Relaxed structures from a DFT study of the reaction SiH2Cl2* → SiH2Cl* + Cl* on Si-terminated NbSi2(10-12) precovered with 7.8 CH3O per nm²

They can include metastable forms and reference structures, such as a clean host or a free molecule. Learned potentials proposed many of the starting structures, and made any amorphous part.

A slab (C12H36Nb27O12Si60), relaxed in rev-vdW-DF2 with the first 45 atoms held:
147
Lattice="14.3393 0 0 -4.658 10.7008 0 0 0 25" pbc="T T F"
Si 10.837 1.617 6
Si 6.56 2.243 6.037
Si -0.275 5.184 6
Si 9.787 5.81 6.037
Si 2.952 8.751 6
Si -1.325 9.377 6.037
Si 13.782 0.504 6.487
Si 2.67 4.071 6.487
Si 5.897 7.638 6.487
Nb 8.364 0.541 6.881
Si 4.105 1.081 6.863
Nb 11.592 4.108 6.881
Si 7.332 4.648 6.863
Nb 0.479 7.674 6.881
Si 10.559 8.215 6.863
Nb 0.284 2.986 7.313
Nb 3.511 6.553 7.313
Nb 6.738 10.12 7.313
Nb 1.702 0.082 7.744
Nb 4.929 3.648 7.744
Nb 8.156 7.215 7.744
Si 9.119 3.031 7.763
Si -1.993 6.598 7.763
Si 1.234 10.165 7.763
Si 12.238 1.901 8.138
Si 1.126 5.468 8.138
Si 4.353 9.035 8.138
Si 6.803 2.023 8.588
Si 2.526 2.649 8.626
Si 10.03 5.59 8.588
Si 5.753 6.216 8.626
Si -1.082 9.157 8.588
Si 8.981 9.783 8.626
Si 9.748 0.911 9.076
Si -1.364 4.478 9.076
Si 1.863 8.045 9.076
Nb 4.331 0.947 9.47
Si 0.071 1.487 9.451
Nb 7.558 4.514 9.47
Si 3.298 5.054 9.451
Nb 10.785 8.081 9.47
Si 6.525 8.621 9.451
Nb 10.589 3.393 9.901
Nb -0.523 6.96 9.901
Nb 2.704 10.526 9.901
Nb 12.012 0.511 10.312
Si 5.095 3.424 10.315
Si 8.334 7.01 10.33
Nb 4.122 7.616 10.293
Si -2.825 10.552 10.316
Nb 0.881 4.072 10.363
Si 8.225 2.297 10.706
Si 0.327 9.424 10.704
Si 11.447 5.846 10.773
Si 2.773 2.418 11.112
Si 12.839 3.078 11.221
Si 5.988 6 11.208
Si 9.176 9.543 11.204
Si 4.943 10.186 11.243
Si 1.69 6.61 11.291
Si 5.728 1.364 11.684
Si -2.141 8.481 11.658
Si 8.932 4.932 11.769
Nb 0.305 1.385 12.042
Nb 3.545 4.958 11.989
Nb 6.733 8.482 11.988
Si 10.459 1.851 12.137
Si -0.774 5.48 12.109
Si 2.496 9.018 12.103
Nb 3.326 0.251 12.381
Nb 6.537 3.791 12.432
Nb 9.862 7.373 12.48
Si 12.254 0.147 12.886
Nb 7.965 0.809 12.864
Si 1.44 3.589 12.947
Si 4.199 7.503 12.904
Nb 0.069 7.998 12.892
Nb 11.21 4.358 12.971
Si 4.038 2.673 13.214
Si -3.757 9.814 13.157
Si 7.481 6.484 13.346
Si 8.82 3.109 13.443
Si 0.922 10.363 13.456
Si 12.65 2.289 13.8
Si -2.301 6.919 13.752
Si 5.598 9.041 14.133
O 6.535 5.277 14.164
Si 2.584 5.822 14.203
O 8.81 6.665 14.476
O 4.592 10.417 14.475
O 1.415 4.463 14.566
O 1.437 7.087 14.581
O 6.551 0.383 14.707
O 9.72 3.889 14.678
O -1.283 7.955 14.736
O -2.445 5.644 14.914
H -0.54 4.303 15.198
H 8.559 8.539 15.375
H -1.221 9.905 15.444
O 12.729 2.087 15.5
H 2.527 8.613 15.504
H 8.954 1.382 15.616
H 5.103 1.574 15.635
C 0.461 4.329 15.634
C 6.518 4.99 15.562
O 3.461 5.747 15.64
C 8.88 7.516 15.622
H 5.972 4.048 15.701
C 1.684 7.934 15.719
O 6.093 8.577 15.659
C -1.683 8.936 15.699
H -2.777 9.067 15.689
C 9.329 0.366 15.753
H 0.058 0.856 15.817
H 12.816 0.028 15.871
C 6.064 1.079 15.855
H 7.542 4.89 15.947
H 0.782 8.526 15.9
H 9.93 7.537 15.951
H 10.371 0.409 16.105
C 13.341 0.968 16.128
H 6.801 1.841 16.147
C 9.774 3.708 16.09
H 5.99 5.798 16.084
H 0.663 3.396 16.18
H 3.357 3.727 16.181
H 0.568 5.197 16.294
C -2.178 5.698 16.312
H 10.668 3.125 16.359
H 8.871 3.185 16.442
H 8.245 7.121 16.432
H -1.271 6.287 16.506
H 4.037 10.549 16.489
C 3.407 4.737 16.63
H 9.805 4.696 16.568
H 1.916 7.33 16.609
H 4.416 7.8 16.644
H 5.931 0.363 16.686
H 12.298 4.679 16.699
H -1.361 8.615 16.705
H 11.318 6.172 16.844
C 5.401 8.242 16.853
H 13.297 1.114 17.22
H 4.319 4.8 17.244
H 2.541 4.866 17.302
H 6.005 7.5 17.402
H 5.288 9.123 17.505
